Simulation summary

formula & space group & system & method & remark & result \\
\hline
Pd8Si & I4/mmm & - & r2SCAN & - & density of states within about 0.4 eV of the Fermi level 0.946 states/eV per atom \\
titanium vanadium silicide Ti$_7$VSi$_8$ & Pmmm, orthorhombic & hafnium substitutional on titanium (Hf$_{\mathrm{Ti}}$) (site 5 of 5), 14.3% Hf & vdW-DF2 & - & density of states within about 0.4 eV of the Fermi level 0.624 states/eV per atom \\
LaPt2B2C & I4/mmm & P substituting for C, 1 in 5 & SOGGA & - & density of states within about 0.4 eV of the Fermi level 0.385 states/eV per atom \\
intermetallic Ir$_2$InGa & P4/mmm, tetragonal & thallium substitutional on gallium (TlGa), 1 in 8 & PBEsol & - & density of states within about 0.4 eV of the Fermi level 0.336 states/eV per atom \\
Nb4O5 & P42/nmc & - & r2SCAN+rVV10 & doubtful: a missing or small moment may come from starting with too little spin, or none & density of states within about 0.4 eV of the Fermi level 0.289 states/eV per atom \\
scandium hafnium nitride ScHf$_5$N$_5$ & P-1, triclinic & phosphorus substitutional on nitrogen (PN) (site 2 of 3), 1 in 15 & HSE06 & - & density of states within about 0.4 eV of the Fermi level 0.264 states/eV per atom \\
intermetallic MgSc$_2$Au & P4/mmm, tetragonal & - & N12 & - & density of states within about 0.4 eV of the Fermi level 0.933 states/eV per atom \\
yttrium silicide Y$_3$Si & Pnma, orthorhombic & - & PBEsol & - & density of states within about 0.4 eV of the Fermi level 1.240 states/eV per atom; shear modulus (Hill average) 30.67 GPa; Young's modulus (Hill average) 78.15 GPa; Poisson's ratio (Hill average) 0.274; longitudinal speed of sound in a polycrystal 4.634 km/s; transverse speed of sound in a polycrystal 2.586 km/s \\
Fe & Fm-3m & Li substituting for Fe, 1 in 27 & PBEsol+SOC & doubtful & density of states within about 0.4 eV of the Fermi level 1.409 states/eV per atom; largest spin moment on one atom 1.247 μB; largest orbital moment on one atom, in size 0.035 μB \\
intermetallic Ba$_3$Sr$_3$Ca$_8$ & P-1, triclinic & - & HSE06 & - & density of states within about 0.4 eV of the Fermi level 1.029 states/eV per atom \\
intermetallic MnNiSn & F-43m, cubic & - & PBEsol & - & density of states within about 0.4 eV of the Fermi level 0.598 states/eV per atom; spin polarisation near the Fermi level 10.70 %; largest spin moment on one atom 3.244 μB \\
enargite-type Cu$_3$SbS$_4$ & - & lead substitutional on antimony (PbSb), 1 in 4 & HSE06 & - & density of states within about 0.4 eV of the Fermi level 0.240 states/eV per atom \\